compound  space group  functional  calculated E_gap [eV]
MgC2  I4/mmm  HSE06@PBE  2.94
Al4P2AsSb  Cm  PBE0@PBE  2.07